surface reaction O2(a) → 2 O(a) on rhodium (111) precovered with 1.9 MeCp per square nanometre, A = 1.57 nm² by harmonic transition-state theory on rev-vdW-DF2 (remark: this method missed its lab check on clean surfaces' barriers; any barrier to entering the layer is left out) → log10 of the reactive sticking probability at 300 °C, assuming no blocking by the layer 0.0